First-principles data

With HSE06 on r2SCAN geometries, we obtain for GaAs [F-43m, no. 216] (in compression along [100], other stresses relaxed) (remark: not checked against measurements) an ideal compressive strength (estimated at the r2SCAN peak strain) of 9.77 GPa.

Calculations on cyclic surface species [CH2CH2CH2CHCH] on the Si termination of Mo5Si3(110) with rev-vdW-DF2 (remark: this method missed its lab check) yield an adsorption energy E_ads (negative = bound) of -1.55 eV and a formation energy ΔEf with respect to gaseous CH4 and H2 of 3.26 eV.

Calculations on the CF3⁺ + CF2Br + 2e⁻ fragmentation channel of gas-phase C2F5Br under electron impact (parent molecule: bromopentafluoroethane) with r2SCAN-D4//ωB97X-D3(BJ) yield a thermochemical reaction threshold ΔE(0 K) of 12.69 eV.

With HSE, we obtain for Si on Hf's site next to interstitial O in HfO2 [Pca21] (in its lowest form at each charge) (remark: not checked against measurements) a lowest of the three principal elastic dipole components, charge -2, Fermi level pinned to the VBM (positive = lattice dilation) of -1.4 eV, a P2 (principal elastic dipole components ordered P1 ≤ P2 ≤ P3, positive = expansive), q = -2, EF = E_VBM of 8.4 eV and a largest elastic dipole eigenvalue at charge -2, Fermi energy at the valence-band maximum (positive if the lattice expands) of 28.4 eV.

With RPBE//rev-vdW-DF2, we obtain for the NbCl5 + SiI3 → NbCl4 + SiClI3 reaction with all species adsorbed on Si-terminated NbSi2(10-12) (remark: this method puts whole depositions too far uphill) a ΔEr (each adsorbed species calculated separately) of 0.46 eV.

With ωB97M-V//ωB97X-D3(BJ), we obtain for the gas-phase dissociation SiMe2(NHtBu) → SiMe2 + NHtBu (remark: not checked against measurements) a 0 K bond dissociation energy of 3.06 eV.

Calculations on the reaction cyclo[C(CH3)CH2CH2CHCH]* → MeCpH* + H* on Al/Sc-terminated Al3Sc(111) (MeCpH: 1-methylcyclopentadiene) with RPBE//rev-vdW-DF2 yield an activation energy from the adsorbed reactant of 0.79 eV.

With r2SCAN-D4//ωB97X-D3(BJ), we obtain for the gas-phase dissociative electron attachment e⁻ + Si(OMe)3(OAc) → Si(OMe)3 + OAc⁻ (remark: not checked against measurements) a thermochemical reaction threshold ΔE(0 K) of 2.04 eV.

With PBEsol ΔSCF on r2SCAN+rVV10 geometries, we obtain for a B atom (bonded to 4 H and B) of intact adsorbed B2H6 on RuAl(110) (clean surface) (coverage 1.00 per nm²) (remark: its lab check passed, but had no case like this; at best metastable, as a reacted form is lower; a charge-transfer final state, so the main line may lie higher) a B 1s binding energy (referenced to the Fermi level, calibrated to one measured line) of 189.63 eV.

With r2SCAN-D4//ωB97X-D3(BJ), we obtain for gaseous TaH2 (name: tantalum dihydride) (remark: the doublet is spin-contaminated, so the true gap may differ much; a ground state's spin is unsure) a change in electronic energy from quartet to doublet of 0.18 eV.

Calculations on the removal of one surface atom as H2O(g) on rearranged amorphous SiO2 surface with free OH at an adsorbed HF coverage of 4.1 nm⁻² (1.45 nm² cell) with RPBE//r2SCAN+rVV10 (remark: not checked against measurements; a rebuilt layer, which a real surface needn't reach; an upper bound; one patch of a glass that a learned potential made) yield an energy required for removal at the least strongly held site found, any ligands being taken from the surface of 0.45 eV.

With GGA-PBEsol, we obtain for La-doped m-Hf0.5Zr0.5O2 (P21/c), 6.25 cat% La, with 1.56% compensating O vacancies (clamped to the polar phase's (001) plane at +2% biaxial strain, in its own lowest orientation, one quasi-random Hf15Zr15La2O63 cell) (remark: not checked against measurements) a shortest axis of the pseudocubic unit cell of 5.161 Å, an intermediate edge length of the pseudocubic cell of 5.161 Å and a long-axis lattice parameter of the pseudocubic cell of 5.377 Å.

With rev-vdW-DF2, we obtain for an adlayer of atomic Mo on Si-terminated hexagonal MoSi2(10-11) (1.07 nm² cell) (remark: the surface itself rearranges; at best metastable in rev-vdW-DF2; lies above a mixture of thinner and denser layers in rev-vdW-DF2; may be far too high, as forms that rebuild the surface were set aside) a surface work function at 11.2 adsorbates/nm² of 4.42 eV, a Δq_Bader per adsorbate (mean, negative for electron gain) at 11.2 nm⁻² of 0.08 e, a surface work function at 13.1 adsorbates/nm² of 4.24 eV and a Δq_Bader per adsorbate (mean, negative for electron gain) at 13.1 nm⁻² of 0.07 e.

With HSE, we obtain for nitrogen incorporated in place of oxygen in an amorphous Ga-Zn-O network (Ga-to-Zn ratio of 2 to 1) (at an O site originally bonded to Ga at 1.83 Å, Ga at 1.94 Å, Zn at 2.09 Å) (remark: a learned potential made the glass; not checked against measurements, and a related check on crystals missed; a single hole may be bound too weakly; one site in one model) a transition level ε(0/-1) measured down from the CBM of 1.41 eV and an acceptor ionization energy (0/-1) of 1.90 eV.

With scalar-relativistic r2SCAN, we obtain for an isolated system of one neutral lutetium atom and one neutral iridium atom (lowest electronic state found, head-on collision, by centre-of-mass energy) (remark: not checked against measurements) a r_min(E = 300 eV) of 0.977 Å, a r_min(E = 1000 eV) of 0.756 Å and a r_min(E = 3000 eV) of 0.577 Å.

With r2SCAN on r2SCAN+rVV10 geometries, we obtain for a surface Ir atom (bonded to 12 Ir; 3.4 Å below the surface's top heavy atom; one of 16 alike) of p(2×2)-O/Ir(111) (0.25 ML, fcc hollow) a Bader charge on Ir in the ground state of 0.06 e, a Bader charge of Ir with the core hole (hole charge included) of -0.11 e and a range of initial-state Ir 4f7/2 core-level shifts among like atoms (max − min) of 0.17 eV.